Simulation summary

formula  case  theory  remark  result
InAs (F-43m) with Cd on 6.25% of the In sites (1.1×10²¹ cm⁻³)  periodic array of neutral dopants, at the undoped r2SCAN+rVV10 lattice, no spin-orbit coupling  TASK on r²SCAN geometries  not checked against measurements  Fermi level below the valence band edge (undoped host with as many holes in jellium) 0.290 eV
Ge-doped InAs (F-43m, 6.25% of As sites substituted, 1.1×10²¹ cm⁻³)  neutral dopant repeated periodically, cell clamped at the dopant-free r2SCAN+rVV10 lattice, SO coupling ignored  DFT-r2SCAN  not checked against measurements  Fermi level below the valence band edge 0.249 eV; Fermi level below the conduction band edge 0.347 eV
V-doped 2H-WS2 (P63/mmc, 12.5% of W sites substituted, 2.3×10²¹ cm⁻³)  periodically doped bulk layered solid, neutral dopants, cell held at the pristine r2SCAN+rVV10 size and shape, no spin-orbit interaction  HSE06 on r²SCAN+rVV10 geometries  not checked against measurements  Fermi level below the valence band edge (undoped host with as many holes in rigid bands) 0.745 eV; density of states at the Fermi level (undoped host with as many holes in rigid bands) 9.6e+21 per eV per cm³
4H-SiC (P63mc) with B on 6.25% of the Si sites (3.0×10²¹ cm⁻³)  periodic array of neutral dopants, site beside 4 C (hexagonal), at the undoped r2SCAN lattice, site symmetry 3m, no spin-orbit coupling  TASK on r²SCAN geometries  not checked against measurements; another form is close in energy, and other methods may prefer it  Fermi level below the valence band edge (undoped host with as many holes in rigid bands) 0.347 eV; density of states at the Fermi level (undoped host with as many holes in rigid bands) 1.4e+22 per eV per cm³
Si (Fd-3m) with B on 3.12% of the Si sites (1.5×10²¹ cm⁻³)  periodic array of neutral dopants, at the undoped r2SCAN lattice, no spin-orbit coupling  DFT-r2SCAN  not checked against measurements  Fermi level below the valence band edge 0.396 eV; Fermi level below the conduction band edge 1.158 eV
heavily doped Ge (Fd-3m) with In substituting for 0.463% of the host atoms (2.0×10²⁰ cm⁻³)  non-SOC calculation, ordered array of neutral impurities, host at its undoped r2SCAN lattice constants, conduction band edge defined at L  LAK on r²SCAN geometries  not checked against measurements  Fermi level below the valence band edge (undoped host with as many holes in jellium) 0.150 eV
As-site-doped GaAs (F-43m) with 6.9×10²⁰ Si atoms per cm³ (3.12% of that sublattice)  periodic dopants in charge state q = 0, undoped lattice parameters from r2SCAN, w/o SOC  LAK on r²SCAN geometries  not checked against measurements  Fermi level below the valence band edge 0.213 eV; Fermi level below the conduction band edge 1.598 eV
GaAs (F-43m) with Be on 6.25% of the Ga sites (1.4×10²¹ cm⁻³)  periodic array of neutral dopants, at the undoped r2SCAN lattice, no spin-orbit coupling  DFT-r2SCAN  not checked against measurements  Fermi level below the valence band edge (undoped host with as many holes in rigid bands) 0.348 eV; density of states at the Fermi level (undoped host with as many holes in rigid bands) 6.4e+21 per eV per cm³